* NbS2Br2 (C2/m, #12): r2SCAN, of the electrons alone birefringence 0.472, refractive index 2.336